Calculated properties

With r²SCAN+rVV10//rev-vdW-DF2, we obtain for an adlayer of CH3C on Co/Si-terminated CoSi(100) (1.17 nm² cell) (remark: not checked against measurements; the slab's lower magnetic state isn't used) a mean formation energy per adsorbate (0.9 per nm², against CH4(g) and H2(g)) of 1.88 eV, a mean formation energy per adsorbate (5.1 per nm², against CH4(g) and H2(g)) of 1.99 eV, a mean formation energy per adsorbate (6.0 per nm², against CH4(g) and H2(g)) of 2.22 eV, a mean formation energy per adsorbate (6.8 per nm², against CH4(g) and H2(g)) of 2.33 eV and a mean formation energy per adsorbate (7.7 per nm², against CH4(g) and H2(g)) of 2.42 eV.
Calculations on the atomic Cl(ads) layer on ZrSi2(021) (Si-term., c < a < b) (simulation cell of 0.92 nm² in the surface plane) with RPBE//rev-vdW-DF2 (remark: not checked against measurements; the surface itself rearranges) yield a mean formation energy per adsorbate (8.7 per nm², against Cl2(g)) of -1.65 eV.
Calculations on an adlayer of atomic Br on Al/Sc-terminated Al3Sc(111) (1.16 nm² cell) with rev-vdW-DF2 (remark: not checked against measurements; lies above a mixture of thinner and denser layers in rev-vdW-DF2) yield a mean formation energy per adsorbate (8.6 per nm², against Br2(g)) of -1.95 eV.
With rev-vdW-DF2, we obtain for OH/Pt(111) (simulation cell of 1.29 nm² in the surface plane) a mean formation energy per adsorbate (17.1 per nm², against H2O(g) and H2(g)) of 0.77 eV.
With RPBE//rev-vdW-DF2, we obtain for an adlayer of CHC on Ru(10-11) (0.93 nm² cell) a mean formation energy per adsorbate (7.6 per nm², against CH4(g) and H2(g)) of 2.74 eV, a mean formation energy per adsorbate (8.6 per nm², against CH4(g) and H2(g)) of 3.12 eV and a mean formation energy per adsorbate (9.7 per nm², against CH4(g) and H2(g)) of 3.37 eV.
With rev-vdW-DF2, we obtain for layer of B adatoms on the (111) surface of Cu (simulation cell of 0.9 nm² in the surface plane) (remark: lies above a mixture of thinner and denser layers in rev-vdW-DF2) a mean formation energy per adsorbate (4.4 per nm², against BH3(g) and H2(g)) of -0.23 eV, a mean formation energy per adsorbate (6.7 per nm², against BH3(g) and H2(g)) of -0.53 eV, a mean formation energy per adsorbate (8.9 per nm², against BH3(g) and H2(g)) of -0.58 eV, a mean formation energy per adsorbate (11.1 per nm², against BH3(g) and H2(g)) of -0.66 eV, a mean formation energy per adsorbate (13.3 per nm², against BH3(g) and H2(g)) of -0.76 eV and a mean formation energy per adsorbate (15.5 per nm², against BH3(g) and H2(g)) of -0.73 eV.
With optB88-vdW//rev-vdW-DF2, we obtain for N(CH3)2/Mo(321) (simulation cell of 1.11 nm² in the surface plane) (remark: a forced packing, past saturation) a mean formation energy per adsorbate (7.2 per nm², against CH4(g), NH3(g) and H2(g)) of 1.47 eV and a mean formation energy per adsorbate (8.1 per nm², against CH4(g), NH3(g) and H2(g)) of 2.03 eV.
With r²SCAN+rVV10//rev-vdW-DF2, we obtain for Co(0001) bearing a Cp adlayer (simulation cell of 1.33 nm² in the surface plane) (remark: not checked against measurements; at best metastable in rev-vdW-DF2; its magnetic state may differ from rev-vdW-DF2's) a mean formation energy per adsorbate (3.8 per nm², against CH4(g) and H2(g)) of 5.75 eV.
Calculations on the (112) facet of tetragonal MoSi2, Si-terminated, with adsorbed CH3O (simulation cell of 1.24 nm² in the surface plane) with RPBE//rev-vdW-DF2 (remark: not checked against measurements; the surface itself rearranges; at best metastable in rev-vdW-DF2; may be far too high, as forms that rebuild the surface were set aside) yield a mean formation energy per adsorbate (12.1 per nm², against CH4(g), H2O(g) and H2(g)) of 1.70 eV.
With r²SCAN+rVV10//rev-vdW-DF2, we obtain for CH adlayer on Si-terminated TiSi2 (C54) (111) (simulation cell of 1.36 nm² in the surface plane) (remark: not checked against measurements; lies above a mixture of thinner and denser layers in rev-vdW-DF2; may be too high, as it was run without spin) a mean formation energy per adsorbate (6.6 per nm², against CH4(g) and H2(g)) of 1.34 eV.
Calculations on O adatom layer on HfN(100) terminated by both Hf and N atoms (simulation cell of 1.03 nm² in the surface plane) with r²SCAN+rVV10//rev-vdW-DF2 (remark: not checked against measurements; the program warned about an electronic state) yield a mean formation energy per adsorbate (1.0 per nm², against O2(g)) of -3.90 eV.
With rev-vdW-DF2, we obtain for an adlayer of EtCp on Si-terminated CoSi2(111) (simulation cell of 1.12 nm² in the surface plane) (remark: not checked against measurements; a forced packing, past saturation) a mean formation energy per adsorbate (5.4 per nm², against CH4(g) and H2(g)) of 7.42 eV.
With optB88-vdW//rev-vdW-DF2, we obtain for OH-covered Si/Ti-terminated Ti5Si3(0001) (simulation cell of 1.44 nm² in the surface plane) (remark: not checked against measurements; the surface itself rearranges; its magnetic state may differ from rev-vdW-DF2's) a mean formation energy per adsorbate (8.3 per nm², against H2O(g) and H2(g)) of -1.42 eV and a mean formation energy per adsorbate (12.5 per nm², against H2O(g) and H2(g)) of -1.20 eV.
Calculations on the SiCl adlayer on the Si-terminated Mo5Si3(110) surface (simulation cell of 1.01 nm² in the surface plane) with rev-vdW-DF2 (remark: not checked against measurements; at best metastable in rev-vdW-DF2) yield a mean formation energy per adsorbate (9.9 per nm², against SiH4(g), HCl(g) and H2(g)) of -1.03 eV.
With rev-vdW-DF2, we obtain for NH2-covered Al/Ni-terminated NiAl(110) (simulation cell of 0.94 nm² in the surface plane) (remark: not checked against measurements) a mean formation energy per adsorbate (1.1 per nm², against NH3(g) and H2(g)) of -0.45 eV, a mean formation energy per adsorbate (4.3 per nm², against NH3(g) and H2(g)) of -0.41 eV, a mean formation energy per adsorbate (6.4 per nm², against NH3(g) and H2(g)) of -0.39 eV and a mean formation energy per adsorbate (8.5 per nm², against NH3(g) and H2(g)) of -0.38 eV.
Calculations on an adlayer of CH on Ru/Si-terminated CsCl-type RuSi(110) (0.97 nm² cell) with RPBE//rev-vdW-DF2 (remark: not checked against measurements) yield a mean formation energy per adsorbate (1.0 per nm², against CH4(g) and H2(g)) of 2.04 eV, a mean formation energy per adsorbate (4.1 per nm², against CH4(g) and H2(g)) of 1.90 eV, a mean formation energy per adsorbate (6.2 per nm², against CH4(g) and H2(g)) of 1.90 eV, a mean formation energy per adsorbate (8.2 per nm², against CH4(g) and H2(g)) of 1.99 eV, a mean formation energy per adsorbate (9.3 per nm², against CH4(g) and H2(g)) of 2.06 eV and a mean formation energy per adsorbate (10.3 per nm², against CH4(g) and H2(g)) of 2.12 eV.
With rev-vdW-DF2, we obtain for EtCp/Ni(111) (simulation cell of 1.32 nm² in the surface plane) (remark: not checked against measurements; a forced packing, past saturation) a mean formation energy per adsorbate (3.8 per nm², against CH4(g) and H2(g)) of 6.16 eV.
With RPBE//rev-vdW-DF2, we obtain for atomic C adlayer on Al-terminated θ-CuAl2(001) (simulation cell of 1.46 nm² in the surface plane) (remark: not checked against measurements; lies above a mixture of thinner and denser layers in rev-vdW-DF2) a mean formation energy per adsorbate (2.7 per nm², against CH4(g) and H2(g)) of 2.38 eV.
Calculations on CH2CHCH2/Ir(211) (simulation cell of 1.09 nm² in the surface plane) with r²SCAN+rVV10//rev-vdW-DF2 yield a mean formation energy per adsorbate (0.9 per nm², against CH4(g) and H2(g)) of 0.83 eV, a mean formation energy per adsorbate (1.8 per nm², against CH4(g) and H2(g)) of 0.88 eV, a mean formation energy per adsorbate (2.7 per nm², against CH4(g) and H2(g)) of 1.03 eV, a mean formation energy per adsorbate (3.7 per nm², against CH4(g) and H2(g)) of 1.36 eV, a mean formation energy per adsorbate (4.6 per nm², against CH4(g) and H2(g)) of 1.75 eV and a mean formation energy per adsorbate (5.5 per nm², against CH4(g) and H2(g)) of 2.07 eV.
Calculations on an adlayer of atomic H on W(110) (1.14 nm² cell) with optB88-vdW//rev-vdW-DF2 yield a mean formation energy per adsorbate (16.7 per nm², against H2(g)) of -0.62 eV, a mean formation energy per adsorbate (22.0 per nm², against H2(g)) of -0.46 eV and a mean formation energy per adsorbate (23.7 per nm², against H2(g)) of -0.40 eV.
With r²SCAN+rVV10//rev-vdW-DF2, we obtain for an adlayer of atomic Mo on Mo/N-terminated β-Mo2N(001) (simulation cell of 1.08 nm² in the surface plane) (remark: not checked against measurements; at best metastable in rev-vdW-DF2; lies above a mixture of thinner and denser layers in rev-vdW-DF2) a mean formation energy per adsorbate (11.1 per nm², against Mo(s)) of 0.91 eV.
With rev-vdW-DF2, we obtain for an adlayer of N(CH3)2 on Ni/Si-terminated NiSi(111) (1.16 nm² cell) (remark: not checked against measurements; the surface itself rearranges; a forced packing, past saturation) a mean formation energy per adsorbate (6.0 per nm², against CH4(g), NH3(g) and H2(g)) of 1.59 eV and a mean formation energy per adsorbate (6.9 per nm², against CH4(g), NH3(g) and H2(g)) of 2.06 eV.
With optB88-vdW//rev-vdW-DF2, we obtain for an adlayer of atomic H on Sc/Si-terminated ScSi(010) (axes c < a < b) (1.16 nm² cell) (remark: not checked against measurements) a mean formation energy per adsorbate (13.8 per nm², against H2(g)) of -0.12 eV, a mean formation energy per adsorbate (16.3 per nm², against H2(g)) of -0.04 eV and a mean formation energy per adsorbate (20.6 per nm², against H2(g)) of 0.06 eV.
With RPBE//rev-vdW-DF2, we obtain for an adlayer of CoCp on Al/Co-terminated CoAl(110) (0.91 nm² cell) (remark: not checked against measurements; may include the slab's own magnetism; the program warned about an electronic state) a mean formation energy per adsorbate (2.2 per nm², against Co(s), CH4(g) and H2(g)) of 6.16 eV.
With r²SCAN+rVV10//rev-vdW-DF2, we obtain for an adlayer of Cp on Al-terminated γ-TiAl(110) (1.83 nm² cell) (remark: not checked against measurements; the slab's lower magnetic state isn't used) a mean formation energy per adsorbate (0.5 per nm², against CH4(g) and H2(g)) of 6.05 eV, a mean formation energy per adsorbate (1.1 per nm², against CH4(g) and H2(g)) of 6.05 eV, a mean formation energy per adsorbate (1.6 per nm², against CH4(g) and H2(g)) of 6.05 eV, a mean formation energy per adsorbate (2.2 per nm², against CH4(g) and H2(g)) of 6.05 eV, a mean formation energy per adsorbate (2.7 per nm², against CH4(g) and H2(g)) of 6.21 eV and a mean formation energy per adsorbate (3.3 per nm², against CH4(g) and H2(g)) of 6.28 eV.
Calculations on NH2-covered Al/Ir-terminated IrAl(110) (simulation cell of 1.02 nm² in the surface plane) with RPBE//rev-vdW-DF2 (remark: not checked against measurements; lies above a mixture of thinner and denser layers in rev-vdW-DF2) yield a mean formation energy per adsorbate (9.8 per nm², against NH3(g) and H2(g)) of 0.34 eV.
With optB88-vdW//rev-vdW-DF2, we obtain for an overlayer of CH3C on the N-terminated (10-11) surface of ε-TaN (simulation cell of 1.12 nm² in the surface plane) (remark: not checked against measurements; the surface itself rearranges; a forced packing, past saturation) a mean formation energy per adsorbate (11.6 per nm², against CH4(g) and H2(g)) of 2.54 eV.
With optB88-vdW//rev-vdW-DF2, we obtain for an adlayer of NbCp on Si-terminated NbSi2(10-12) (simulation cell of 1.53 nm² in the surface plane) (remark: not checked against measurements; the surface itself rearranges) a mean formation energy per adsorbate (2.0 per nm², against Nb(s), CH4(g) and H2(g)) of 3.47 eV, a mean formation energy per adsorbate (2.6 per nm², against Nb(s), CH4(g) and H2(g)) of 3.55 eV and a mean formation energy per adsorbate (4.6 per nm², against Nb(s), CH4(g) and H2(g)) of 4.63 eV.
With optB88-vdW//rev-vdW-DF2, we obtain for a C5H5 overlayer on Al-terminated Al3Ti(110) (simulation cell of 1.87 nm² in the surface plane) (remark: not checked against measurements) a mean formation energy per adsorbate (0.5 per nm², against CH4(g) and H2(g)) of 5.12 eV, a mean formation energy per adsorbate (1.1 per nm², against CH4(g) and H2(g)) of 5.11 eV, a mean formation energy per adsorbate (1.6 per nm², against CH4(g) and H2(g)) of 5.11 eV, a mean formation energy per adsorbate (2.1 per nm², against CH4(g) and H2(g)) of 5.11 eV, a mean formation energy per adsorbate (2.7 per nm², against CH4(g) and H2(g)) of 5.20 eV and a mean formation energy per adsorbate (3.2 per nm², against CH4(g) and H2(g)) of 5.25 eV.
Calculations on EtCp/Rh(211) (simulation cell of 1.78 nm² in the surface plane) with rev-vdW-DF2 (remark: not checked against measurements; at best metastable in rev-vdW-DF2; a forced packing, past saturation) yield a mean formation energy per adsorbate (4.5 per nm², against CH4(g) and H2(g)) of 6.25 eV.
With r²SCAN+rVV10//rev-vdW-DF2, we obtain for the N(CH3)2 adlayer on the Al-terminated RuAl(100) surface (simulation cell of 1.07 nm² in the surface plane) (remark: not checked against measurements; a forced packing, past saturation; the program warned about an electronic state) a mean formation energy per adsorbate (7.4 per nm², against CH4(g), NH3(g) and H2(g)) of 2.59 eV.
With optB88-vdW//rev-vdW-DF2, we obtain for an adlayer of atomic Br on Si-terminated TaSi2(10-12) (1.53 nm² cell) (remark: not checked against measurements; the surface itself rearranges; at best metastable in rev-vdW-DF2; may be far too high, as forms that rebuild the surface were set aside) a mean formation energy per adsorbate (11.8 per nm², against Br2(g)) of -1.07 eV.